DFT results

1. PdGe (space group R-3m): r²SCAN+SOC formation energy -0.21 eV per atom
2. Mg2NbPd3 (space group P4/mmm): DFT-HSE06 formation energy -0.67 eV per atom